Computed values

r²SCAN gives interstitial F at the Ga core of the 30° Shockley partial in GaAs (space group F-43m) (Burgers vector 1/6⟨112⟩, line along ⟨110⟩, glide plane (111), core structure: glide set, with its core atoms paired along the line, one defect per 16.0 Å of line) a distance from F to its nearest atom (in the bulk, charge -1) of 2.30 Å and a Löwdin charge of F (in the bulk, charge -1) of -0.52 e.

r²SCAN predicts that F interstitial at the perfect screw dislocation in SiC (space group No. 216) (Burgers vector 1/2⟨110⟩, line along ⟨110⟩, core structure: glide set, reconstructed with a double period, one defect per 12.3 Å of line) has a distance from F to its nearest atom (at the core, charge +1) of 1.79 Å, a Löwdin charge of F (at the core, charge +1) of -0.41 e, a distance of its best site from the core's centre (charge +1) of 0.3 Å and an excess Voronoi volume of its best site in the clean core (charge +1) of 4.0 %.